Calculated properties

r2SCAN+rVV10 predicts that NaTe2 (No. 139) has a volume of 32.1 Å3/atom.